Computed values

orthorhombic NaCa2Ga2N2F [Cmcm, orthorhombic] | DFT (r2SCAN) | average volume per atom: 15.3 Å³ per atom
orthorhombic TeO2 [Ima2, orthorhombic] | hybrid DFT (HSE06) | computed electronic band gap: 4.02 eV; vs lab value: TeO2 (amorphous): optical gap = 3.79 eV (bulk glass)
rhombohedral PdGaO2 [R-3m, rhombohedral] | DFT (r2SCAN) | electrical resistivity due to phonon scattering at room temperature in the direction of highest conductivity, calculated with r²SCAN: 4.04 μΩ·cm | r2SCAN electrical resistivity anisotropy ratio (max/min): 19.43 | Ziman resistivity ρe-ph at T = 77 K (r²SCAN): 0.93 μΩ·cm | temperature coefficient of resistivity (TCR) due to electron-phonon scattering at room temperature, calculated with r2SCAN: 0.394 % per K | Drude relaxation time at room temperature (r2SCAN): 54.8 fs | intraband plasma energy at the r2SCAN level: 3.89 eV
monoclinic Cs2La2(SeO3)(TeO3)I4 [Pm, monoclinic] | hybrid DFT (HSE06) | computed electronic band gap: 4.32 eV
TaPtAl [P63/mmc] | hybrid DFT (HSE06) | theoretical density: 14.18 g/cm^3 | energy above the convex hull of competing phases: 115 meV/atom
cubic AlTa7N8 [Fm-3m, cubic] | Meep, on r2SCAN | dense-line contrast of the mask: 100 % | mask ΔBF between two pitches: 11.3 nm
LiTi8C7O2 [P-3m1], spin-orbit: if heavy | phonons alone in r2SCAN, at 300 K | electron-phonon resistivity ρe-ph at room temperature: 47.38 μΩ·cm | electron MFP at room temperature (r²SCAN, incl. SOC correction if any): 6.3 nm
trigonal Be8BAsSe2S6 [P3m1, trigonal] | DFT (r2SCAN) | high-frequency dielectric constant ε∞ (r2SCAN): 5.58
Cs2CuVO5 [P21/m] | r2SCANh | computed Eg (direct): 1.64 eV | computed SOC-corrected band gap: 1.62 eV | theoretical density: 4.22 g/cm^3 | energy above the convex hull of competing phases: 74 meV/atom
hexagonal Cs9Pt3In5 [P-6m2, hexagonal] | DFT (r2SCAN) | theoretical density: 3.16 g/cm^3 | energy above the convex hull of competing phases: 11 meV/atom | E_coh: 2.35 eV per atom | density of states at the Fermi energy: 0.59 per eV per atom
PdF2-type NiF2, temperature: 300 | Boltzmann equation in r2SCAN | mean relative phonon linewidth at room temperature (r2SCAN): 1.2 % | relative coherence contribution to the lattice thermal conductivity at room temperature (BTE, r2SCAN): 3.18 %
trigonal La2AlI3(0001) slab [P-3m1, trigonal] | DFT (r2SCAN) | surface energy: 0.03 J/m^2
tetragonal Mn4AsTe2 [I4/mmm, tetragonal] | DFT (r2SCAN) | formation enthalpy: -0.45 eV per atom
orthorhombic AgMg2ScS4 [Cmmm, orthorhombic] | r2SCAN+rVV10 | average volume per atom: 18.4 Å³ per atom
elpasolite Cs2NaLaF6 | DFT (r2SCAN) | theoretical density: 4.55 g/cm^3 | E_coh: 4.70 eV per atom
tetragonal Ta2MoO6 [P4_2/mnm, tetragonal] | hybrid DFT (HSE06) | computed electronic band gap: 1.25 eV